compound & space group & system & measured & method & remark & electron effective mass [m0] \\
\hline
Ba$_2$ZrTiO$_6$ & P4/mmm, tetragonal & +3% uniaxial deformation along [110] & - & r²SCAN & doubtful & 0.77 \\
Sn$_3$N$_4$ & P31c, trigonal & - & - & PBE & - & 0.10 \\
ordered In$_{0.5}$Al$_{0.5}$GaO$_3$ & R3, no. 146 & +3% uniaxial strain parallel to [1$\bar{1}$00] & - & GLLB-SC & - & 0.28 \\
TiSiC$_2$ & P6$_3$mc, hexagonal & - & - & revTPSS & - & 0.36 \\
SnSi$_2$O$_6$ & C2, monoclinic & -2.4% (001) biaxial strain & - & PBEsol & - & 0.54 \\
rock-salt SrS & Fm-3m & - & - & PBEsol & - & 0.40 \\
GeSiO$_4$ & C2, monoclinic & +0.75% (001) biaxial strain & - & LDA & - & 0.62 \\
Mg$_2$NF & P$\bar{3}$m1, trigonal & - & - & LDA & doubtful: the gap is so narrow that the bands may be inverted & 0.13 \\
CuAlAsCl & R3m & -2.4% biaxial strain in the (0001) plane & - & PBEsol & - & 0.19 \\
ZrSiO$_4$ & P2$_1$, monoclinic & - & - & PW91 & - & 1.27 \\
TiO2-II & Pbcn & +2% uniaxial strain along [010] & unstrained TiO2 (anatase, I41/amd): electron mass 1 m_e (smallest effective mass, slightly oxygen-deficient) & vdW-DF-cx & - & 1.94 \\
YInGeSiO$_7$ & P1, triclinic & - & - & PBEsol & - & 0.39 \\
rutile ZnF$_2$ & P4$_2$/mnm, tetragonal & - & - & LDA & - & 0.43 \\
Ag$_4$ClI$_3$ & P3m1, trigonal & +2% [11$\bar{2}$0] uniaxial strain, lateral dimensions fixed & - & PBE+D3(BJ) & - & 0.24 \\
Na$_2$PtH$_4$ & I4/mmm, tetragonal & +1.5% (100) biaxial strain & - & PBE & - & 0.51 \\
Zr$_2$PtNiGe$_2$ & P$\bar{4}$m2, tetragonal & - & - & r2SCAN+rVV10 & - & 0.75 \\
GeSb2S2Te2 & R3m & - & - & LDA & - & 0.16 \\
GeBi2Te4 & R-3m & - & - & rev-vdW-DF2 & - & 0.12 \\
Al4HfTiO10 & Amm2 & - & - & PBEsol & doubtful & 3.94 \\
Li$_6$InAuS$_4$ & R$\bar{3}$, rhombohedral & - & - & PBE & doubtful & 0.60 \\
Sc2AsPO8 & I-4m2 & - & - & mBJ & - & 0.91 \\
ZnTiO$_3$ & Imma, orthorhombic & - & - & PBEsol & doubtful & 0.83 \\
Al$_3$PAs$_2$ & Imm2, orthorhombic & - & - & r2SCAN+D3(BJ) & doubtful & 0.32 \\
MgCdZn$_4$O$_6$ & Cm, monoclinic & - & - & PBE & - & 0.16 \\